DFT results

| crystal | system | functional | remark | result |
|---|---|---|---|---|
| CH<sub>3</sub>CHCH<sub>2</sub> adsorbed on Al/Cu-terminated θ-CuAl<sub>2</sub>(101) | - | rev-vdW-DF2 | this method missed its lab check | chemisorption or physisorption energy (negative if bound) -0.41 eV; formation energy ΔE<sub>f</sub> with respect to gaseous CH<sub>4</sub> and H<sub>2</sub> 2.42 eV |
| amorphous InGaO_x (In/Ga = 1/2) | In atom (neighbours O at 2.02, 2.07, 2.28, 2.28, 2.32 and 2.56 Å; nearest metal In at 3.07 Å; 3.96 Å from the defect) at an O vacancy (charge +2; the missing O was bonded to 1 In and 3 Ga; nearest metals Ga at 1.8 Å, Ga at 2.3 Å, In at 2.8 Å, Ga at 3.2 Å and Ga at 3.5 Å) | HSE06 on r2SCAN geometries | such values missed their lab check, which had only other elements; a learned potential made the glass | C_Q (e²qQ/h) of ¹¹⁵In -438 MHz; EFG tensor asymmetry 0.20 |
| amorphous GaZnO_x (Ga/Zn = 1/1) | Ga atom (bonded to 4 O at 1.80 to 1.86 Å), sample 6, generated by quenching, no defect introduced | LAK on r2SCAN geometries | such values missed their lab check; a learned potential made the glass | quadrupole interaction constant C_Q of the ⁷¹Ga nucleus -10.5 MHz |
| a-SnO<sub>2</sub> | one Kr atom, guest in the most stable position of one cell, its centre 2.28 Å from the nearest atom of the empty glass, nearest guest–host pair Kr–O at 2.65 Å | r2SCAN+rVV10 | not checked against measurements; a learned potential made the glass | incorporation energy relative to the isolated gas species (negative if bound) 1.55 eV; vibrational zero-point contribution to the solution energy E<sub>sol</sub> 0.03 eV |
| pristine monoclinic HfO<sub>2</sub>(001) | surface O atom (bonded to 4 Hf; 2.7 Å below the adsorbate-free surface's top heavy atom) beside reacted XeF2 (split into Xe (on Hf) and 2 × F (on Hf)), adsorbed at a surface density of 0.95 × 10¹⁴ per cm² | PBEsol ΔSCF on r2SCAN+rVV10 geometries | its lab check passed, but had no case like this; the surface is metastable, as it has a lower form; other products may be lower | O 1s core ionization energy (relative to the vacuum level of the surface with no adsorbate, calibrated using one experimental peak) 536.23 eV; E<sub>B</sub>(O 1s) − E<sub>B</sub>(substrate O 1s) 0.04 eV |
| hydrogen interstitial defect in a-In-Hf-O, In/Hf = 5/1 | simulation cell of 155 atoms, sample ID 1 | r2SCAN + transition-state theory | a learned potential made the glass; the activation energy is too high, to judge by measurements on In-Ga-Zn oxides | lg(D / cm² s⁻¹) at 100 °C for q = +1 -18.1; lg(D / cm² s⁻¹) at 200 °C for q = +1 -14.6; lg(D / cm² s⁻¹) at 300 °C for q = +1 -12.3; lg(D / cm² s⁻¹) at 400 °C for q = +1 -10.6 |
| bare Au(111) | ordered monolayer of the thiol C6H5F9S (R-SH → RS* + ½ H2, R = 1H,1H,2H,2H-perfluorohexyl), 3.43 molecules per nm², 1 per cell | r2SCAN+rVV10 on rev-vdW-DF2 geometries | this kind of calculation missed its lab check; without the metal adatoms that real thiolates bind; such changes were mostly too negative; without the herringbone reconstruction | work function shift ΔΦ on coating 0.30 eV |
| clean Mo(110) surface | surface Mo atom (bonded to H and 10 Mo, and to C and Hf of the adsorbate; 0.2 Å above the adsorbate-free surface's top heavy atom) beside reacted Hf(MeCp)2Me(OMe) (rearranged), adsorbed at a surface density of 0.65 × 10¹⁴ per cm² | r2SCAN on r2SCAN+rVV10 geometries | other products may be lower | initial-state Bader charge of Mo (no core hole) 0.20 e; Bader charge of Mo with the core hole (hole charge included) -0.26 e |